Calculated properties

Formula, System, Functional, Remark, Height relative to the topmost heavy atom of the surface before adsorption [angstrom]
clean c-TaN(100) with a distorted structure, "N atom (bonded to 2 C and Hf, and to Ta of the surface; N-C 1.47 Å, N-Hf 2.12 Å, N-surface Ta 2.35 Å) of intact adsorbed Hf(NMe2)4, areal coverage of 0.65 per square nanometer", r²SCAN+rVV10, "the thin slab distorts; the surface is metastable, as it has a lower form", 1.7
"bare, unpassivated (100) MgO", "F atom (in C4F5; bonded to C; F-C 1.37 Å) of reacted hexafluorobutadiene (split into C4F5 (on Mg and O) and F (on Mg)), areal coverage of 0.71 per square nanometer", r²SCAN+rVV10, other products may be lower, 3.3